Computed values

Calculations on the (001) surface plane of orthorhombic PtS2 (space group Pnnm) (9.2 Å film) with SevenNet-0 (machine-learned potential) yield a specific surface energy of 0.21 J m-2.
Calculations on the (100) surface of rutile-type ZrO2 (space group P42/mnm) (12.3 Å film) with PBE yield an average nearest-neighbour interatomic distance of 2.044 Å, a slab thickness between the outermost nuclei of 11.81 Å and a minimum nearest-neighbour distance of 1.998 Å.
Calculations on the (010) surface plane of orthorhombic AlGaP2 (space group Pmc21) (6.7 Å film) with HSE06@PBE yield an ionisation energy of 6.05 eV.
Calculations on the (100) surface plane of orthorhombic W2VTiN2 (space group Imm2) (6.3 Å film) with r2SCAN+rVV10 yield a work function Φ of 4.06 eV.
Calculations on a two-dimensional crystal of 3R-MoS2 (3 layers) with LDA (remark: doubtful) yield an E_vac − E_CBM of 4.46 eV. Experimentally, MoS2 (P63/mmc) has an electron affinity of 4 eV.
Calculations on a neutral Ge vacancy (site 2 of 2) in 4H-Ge (space group P63/mmc) (32-atom cell, from the pure elements) with PET-OMat-S (machine-learned potential) yield a defect formation enthalpy ΔHf of 2.38 eV.
Calculations on tetragonal Sn2CdBeP4 (space group I-4) with r2SCAN yield an E_form of -0.21 eV/atom.
With r2SCAN+D3(BJ)-ATM, we obtain for the (100) surface plane of tetragonal IrK4O4 (space group I4/m) (15.6 Å film) a magnetic moment per atom of 0.33 Bohr magnetons per atom.
With PBE, we obtain for InGa2AsSb2 (space group P3m1) a cell volume per atom of 30.0 Å³ per atom.
With r2SCAN, we obtain for a two-dimensional crystal of tetragonal SnCuO2 (space group P4mm) (2 layers) (remark: doubtful) a work function Φ of 5.08 eV.
With LDA, we obtain for trigonal Sn3Sr2BaO9 (space group P-3m1) (remark: doubtful: the cell and its end members may not have kept one structure) a ΔH_mix relative to BaSnO3 (Pm-3m) and SrSnO3 (Pm-3m) of 0.753 meV atom⁻¹.
Calculations on a substitutional Cl impurity at the Se site (6-fold site) in a sheet of LiSbSe2 (1 in 16) with PBEsol (remark: doubtful) yield an energy of substitution of -0.69 eV.
Calculations on a neutral C antisite on the N site (site 3 of 3) in rhombohedral Zr6CN3 (space group R3) (30-atom cell, from the pure elements) with PBE yield a defect formation enthalpy ΔHf of 1.85 eV.
Calculations on trigonal CrNbN2 (space group P3m1) with SCAN yield a D(E) averaged from about 0.4 eV below to about 0.4 eV above EF of 0.470 states/eV per atom, a spin polarisation in the vicinity of the Fermi level of 2.01 % and a highest spin magnetic moment among all atomic sites of 2.194 μ_B.
Calculations on a (11-20)-cut slab of GaP (about 8 Å thick, with N for the outermost P) with PBE yield an average nearest-neighbour interatomic distance of 2.041 Å, a separation of the outermost nuclei along the surface normal of 4.681 Å and a substituent–host NN distance in the slab of 1.917 Å.
With PBEsol, we obtain for a substitutional Al impurity at the Mo site in hexagonal MoWO2S2 (space group P-6m2) (under -1% of biaxial strain in the (0001) plane (on the ordered crystal's own axes), 1 in 4) (remark: doubtful) a D(E) averaged from about 0.4 eV below to about 0.4 eV above EF of 0.276 states/eV per atom.